Simulation summary

DFT-r2SCAN run on NpO2 in Fm-3m, (110) surface, 3.8 Å film finished: net magnetic moment = 1.0 μB per atom
DFT-HSE06 run on ordered Si0.125Ge0.875N2 in #148 finished: energy of mixing from SiN2 and GeN2 in the Pa-3 structure = 8.100 meV/atom
HSE06@PBE run on HfZrSSe3 in #8, nanosheet, number of layers: 1 finished: ionization potential = 6.2 eV
DFT-r2SCAN run on cubic perovskite SrFeO3 in Pm-3m, Ga substituting for Fe, 1 in 7 finished: density of states within about 0.4 eV of the Fermi level = 0.115 states/eV per atom, spin polarisation near the Fermi level = 38.77 %, net spin moment of the cell = 23 μB, largest spin moment on one atom = 3.188 μB
DFT-HSE06 run on AuSb in #225 finished: density of states within about 0.2 eV of the Fermi level = 0.422 states/eV per atom, mean Fermi velocity = 14.38 10⁵ m/s
DFT-r2SCAN run on BaPtBi in #187 finished: density of states within about 0.4 eV of the Fermi level = 0.640 states/eV per atom
PET-OMat-S (machine-learned potential) run on Sr2Pt2AlGa3Si2 in #5 finished: transverse speed of sound in a polycrystal = 2.240 km/s, elastic Debye temperature = 273.9 K
DFT-PBEsol run on K2MnGeF6 in #148 finished: mean electron effective mass = 1.70 electron masses